First-principles data

Within PBEsol+SOC, Ca2CuAgCoO2S2 (space group I-4m2) is found to have a net magnetic moment μ of 0.20 μB per atom.

Within N12, VCo3Ni2 (space group C2/m) is found to have a net magnetic moment μ of 0.41 μB per atom.

Within DFT-LDA, Pt4CoNiCu8 (space group P2/m) is found to have a net magnetic moment μ of 0.14 μB per atom.

Within rev-vdW-DF2, Mn2CP2O2 (space group C2/m) is found to have a net magnetic moment μ of 0.00 μB per atom.

CsUF6 (space group R-3) was studied in HISS, where its net magnetic moment μ equals 0.12 μB per atom.

CoPt2Pd5 (space group I4/mmm) (spins alternating (001) planes) was studied in DFT (r2SCAN), where its net magnetic moment μ equals 0.00 μB per atom.

Within DFT (PBEsol), Fe4IrCoSi2 (space group P-4m2) is found to have a net magnetic moment μ of 1.19 μB per atom.

Within DFT (PBEsol), Li2GaMnSe4 (space group P2/m) (spins alternating (100) planes) is found to have a net magnetic moment μ of 0.00 μB per atom.

Within AM05, TaRuCoNi (space group Pmmm) is found to have a net magnetic moment μ of 0.20 μB per atom.

Within TPSS, HfMnCoRh (space group F-43m) (+1% uniaxial strain along [001]) is found to have a net magnetic moment μ of 1.26 μB per atom.

FeCo3Pt (space group P21/m) (-0.75% biaxial strain in the (001) plane) was studied in HISS (remark: doubtful: the cells may be in different spin or electronic states, so their differences needn't come from the stated change), where its net magnetic moment μ equals 1.92 μB per atom.

SrBiFeNbO6 (space group R3) (-2.25% biaxial strain in the (0001) plane, other dimensions held) was studied in mBEEF, where its net magnetic moment μ equals 0.40 μB per atom.

Pd3Co2 (space group Cmmm) (spins 120° spiral) was studied in hybrid DFT (HSE06), where its net magnetic moment μ equals 0.00 μB per atom.

Within DFT (r2SCAN), Ni2Mo3O8 (space group P63mc) (-1% biaxial strain in the (0001) plane) (remark: doubtful: this method may have relaxed the cell to another structure than the given one) is found to have a net magnetic moment μ of 0.31 μB per atom.

Ti2NiF9 (space group P-3m1) was studied in DFT (r2SCAN), where its net magnetic moment μ equals 0.25 μB per atom.

Lu3Co2Zn (space group P4/mmm) was studied in PBEsol+SOC, where its net magnetic moment μ equals 0.09 μB per atom.

RuFe2AlC (space group P4/mmm) (spins up-up-down) was studied in DFT-LDA, where its net magnetic moment μ equals 0.07 μB per atom.

Within DFT (r2SCAN), Co6PtNi (space group C2/m) (-2.4% uniaxial strain along [100]) is found to have a net magnetic moment μ of 1.53 μB per atom.

RbNa2MnO4 (space group I-4) was studied in hybrid DFT (HSE06), where its net magnetic moment μ equals 0.25 μB per atom.

CsCl-type CoSi (space group Pm-3m) (-1.5% biaxial strain in the (001) plane) was studied in DFT (r2SCAN), where its net magnetic moment μ equals 0.43 μB per atom.

Ag2NiGeSe4 (space group I-4) (spins alternating (001) planes) was studied in hybrid DFT (HSE06), where its net magnetic moment μ equals 0.00 μB per atom.

Within DFT (r2SCAN), Co6Al (space group R-3) (at 1.5 GPa) is found to have a net magnetic moment μ of 1.56 μB per atom.

CrVO4 (space group C2/m) (on the lattice of NiVO4) was studied in DFT (PBEsol), where its net magnetic moment μ equals 0.50 μB per atom.

Mn4FeCo3 (space group Pmmm) was studied in DFT (r2SCAN), where its net magnetic moment μ equals 1.90 μB per atom.